Computed values

According to DFT (r2SCAN), VCoGa2 in Pnma has a cell volume per atom of 13.9 Å³ per atom.
At the r²SCAN, for the best-conducting or the mean polarisation level, Al2WN3 in I4/mmm, #139 shows a lowest plasmon energy (best-conducting or mean polarization) of 3.07 eV.
At the r²SCAN+rVV10 level, Lu5Sn3O in P63/mcm, #193 shows a B0 of 90 GPa.
At the r²SCAN, from the Fermi surface level, Cu2In3Ga in P-4m2, #115 shows a ⟨ħω_p⟩ of 8.01 eV.